Computed values

PbCdO2 [P4mm], free-standing 2D crystal, 4 layers thick by rev-vdW-DF2 -> average nearest-neighbor distance 2.260 Å, z_max − z_min of the atomic positions 13.87 Å, mean interlayer spacing ⟨d⟩ 4.041 Å
CuGaSeTe [Cc], (010) surface, 8.2 Å film by DFT (PBEsol) -> average nearest-neighbor distance 2.414 Å, distance between the top and bottom atomic planes of the slab 6.821 Å, shortest nearest-neighbor distance 2.322 Å
Pt2GeSi [Pmn21], (100) surface, 7.3 Å film by PET-OMAD-S (machine-learned potential) -> surface energy σ 1.5 J/m2
AlInP2 [Pmc2_1], (010) surface plane, film thickness 13.8 Å by HSE06@PBE (remark: doubtful: the step to a band edge, which was taken from another method's bands, may not hold here) -> valence band maximum below the vacuum level 5.8 eV
alpha-cristobalite SiO2 [P41212], (001) surface, 8.9 Å film by DFT (r2SCAN) -> electron affinity 4.3 eV; vs experiment: SiO2 (phase not stated): electron affinity 0.9 eV
TiZrC2 [P4/mmm], (110) surface plane, film thickness 6.8 Å by DFT (PBE) -> average nearest-neighbor distance 2.203 Å, distance between the top and bottom atomic planes of the slab 4.592 Å, shortest nearest-neighbor distance 2.102 Å
GaIn2N3 [P3m1], (11-20) surface plane, film thickness 5.1 Å by DFT (PBEsol) -> valence band maximum below the vacuum level 5.2 eV
Bi3Se2S [P-3m1], (11-20) surface plane, film thickness 6.8 Å by DFT (PBE) (remark: doubtful) -> DOS within ~0.2 eV of E_F 0.561 states/eV per atom
In (indium) [P6_3/mmc], (10-10) surface plane, film thickness 8.6 Å by optB88-vdW (remark: doubtful: it includes the strain energy of another functional's geometry) -> surface energy σ 0.4 J/m2; vs experiment: In (I4/mmm): mean surface energy 0.674 J/m² (high temperature, near melting point)
Si3CGe2 [Cm], point defect V_{Si}⁰ (next to 1 C), 30-atom simulation cell by DFT (PBEsol) -> DOS within ~0.4 eV of E_F 0.191 states/eV per atom
GaPt [P2_13], (001) surface plane, film thickness 9.9 Å by DFT (PBE) -> average nearest-neighbor distance 2.574 Å, distance between the top and bottom atomic planes of the slab 8.206 Å, shortest nearest-neighbor distance 2.523 Å
Si2CGe [P3m1], point defect As_{C} (site 1 of 2), 1-in-8 replacement by DFT (PBEsol) -> lattice parameter along the a axis 3.516 Å, lattice parameter c 11.79 Å, average distance from the dopant site to its 4 nearest neighbors 2.418 Å, relative change in mean atomic volume 4.795 %
LiAuS [Fddd], Cd substituting for Li, 1 in 8 by DFT (PBE) (remark: doubtful: the moment doesn't fit the electron count, so bands are partly filled on this k-mesh) -> total spin magnetic moment of the cell 0.554 μB, highest spin magnetic moment among all atomic sites 0.097 μB
Ru3Ta [Pm-3m] by LDA (VWN) -> DOS within ~0.4 eV of E_F 1.112 states/eV per atom
Co2Fe, (001)-oriented film, ~8 Å thick ({0001} of the parent hexagonal lattice), outermost Fe replaced by Mn by DFT (r2SCAN) -> work function Φ 4.8 eV
SnIn4GeSi2O14 [Cm] by DFT (PBEsol) -> mean interatomic distance between germanium and its 4 nearest neighbouring atoms 1.774 Å, mean interatomic distance between tin and its 4 nearest neighbouring atoms 1.952 Å